Computed values

HSE gives the Zn_Si-O_i associate in Si (charge -1, spin 1/2, about Cs symmetry, nucleus: Si with 3 Si at 2.33 to 2.36 Å and 1 Zn at 2.36 Å, 3.46 Å from the atom with the most spin) (remark: the isotropic part lacks core polarization) an isotropic ²⁹Si hyperfine coupling a of -127 MHz and an axial ²⁹Si hyperfine coupling b (A∥ = a + 2b) of -17.7 MHz.

r2SCAN on HSE06 geometries gives Mg on Si's site next to a vacancy of C in 4H-SiC (P63mc) (4H polytype, charge -1, spin 1/2, on the hexagonal site of C and the quasi-cubic site of Si, about Cs symmetry, nucleus: Si with 3 C at 1.87 to 1.91 Å, 3.2 Å from the atom with the most spin, mean of 2 alike) (remark: the isotropic part lacks core polarization) an isotropic ²⁹Si hyperfine coupling a of -75.7 MHz and an axial ²⁹Si hyperfine coupling b (A∥ = a + 2b) of -10.1 MHz.